Simulation summary

[r2SCAN+rVV10] Cs9Cr2P4H5 (C2/m): total magnetic moment per atom = 0.00 μ_B/atom
[r2SCAN meta-GGA] Li2CaC (R-3m): total magnetic moment per atom = 0.00 μ_B/atom
[r2SCAN meta-GGA] TlAg(CN)2 (P4/mmm): total magnetic moment per atom = 0.00 μ_B/atom
[HSE06 hybrid DFT] CoCrVO5 (C2/c): D_calc = 4.26 g/cc
[r2SCAN meta-GGA] KMgBr3 (Pnma): D_calc = 3.49 g/cc, decomposition energy (negative if stable) = 25 meV/atom, cohesion energy = 3.12 eV per atom
[r2SCAN+U] Mn2GeRuO6 (R-3): largest local moment = 4.12 μB, ferromagnetic stabilization energy relative to the lowest competing magnetic order = -5 meV per magnetic atom
[a study of an altermagnet's splitting in HSE06 (with r2SCAN's k-mesh correction)] SrCaFe2O5 (Pmc21) (remark: from a coarse k-mesh): average altermagnetic spin splitting (HSE06) = 0.013 eV
[r2SCAN+rVV10] SrIn2Te2Br2 (P3m1): mean atomic volume = 36.1 A^3/atom
[r2SCAN+U] Bi2AlCrO6 (Pc): largest local moment = 2.38 μB, ferromagnetic stabilization energy relative to the lowest competing magnetic order = -13 meV per magnetic atom
[r2SCAN+rVV10] YBiSe3 (P21/m): total magnetic moment per atom = 0.00 μ_B/atom
[r2SCAN meta-GGA] Sr2Mg2Mn2Ge3 (I4mm): ferromagnetic stabilization energy relative to the lowest competing magnetic order = -260 meV per magnetic atom
[DFT (PBE)] Rb2CrMoF6 (Fm-3m): largest local moment = 3.70 μB, Js = 0.55 T, magnitude of the spin polarisation of the Fermi-level density of states = 100 %, ferromagnetic stabilization energy relative to the lowest competing magnetic order = 21 meV per magnetic atom